DFT results

Crystal & Case & Functional & Remark & Shortest V nearest-neighbour distance [Å] \\
\hline
spinel O4V3 & biaxially strained by +2.4% in the (001) plane & DFT (PBEsol) & doubtful: the cells may be in different spin or electronic states, so their differences needn't come from the stated change & 1.925 \\